Formula	Case	Theory	Wiberg bond index of the Ge–O bond to the leaving group	Charge of the central Ge in Knizia's intrinsic atomic orbital scheme [e]	Leaving O atom charge (IAO) [e]	WBI(Ge–O, forming)
first transition state in the aqueous cleavage of the Ge-O bond of GeH3-OH by H3PO4	3 further explicit waters, etchant at 1 mol/L, associative path; at this point: Ge-O forms and 2 H transfers	ωB97M-V/SMD//B3LYP-D4	0.58	0.81	-0.74	0.08